compound  symmetry  case  method  result
Ba4Ir2O9  P-3m1, no. 164  selenium at the oxygen position (Se_O) (6-fold site), on 1 of 18 sublattice sites  PBEsol  density of states within about 0.4 eV of the Fermi level 0.547 states/eV per atom; spin polarisation near the Fermi level -2.44 %; net spin moment of the cell 3.552 μB; largest spin moment on one atom 0.787 μB
ordered MgS0.2Te0.8  I-4m2, no. 119  -  r2SCAN  calculated band gap 2.81 eV